Calculated properties

According to r²SCAN+rVV10, a single Cu adatom on Al(111) under 1.5% of biaxial tension has a nearest-neighbor Al distance at the lowest-energy site of 2.37 Å, an elevation above the unadsorbed surface's outermost atom at the energetically lowest site of 1.60 Å, a Bader partial charge at the energetically preferred site of -1.23 e, a magnitude of the Hirshfeld atomic spin population N↑ − N↓ of the adatom at the minimum-energy site of 0.00 μ_B and a ΔE(hcp − fcc) of -0.003 eV.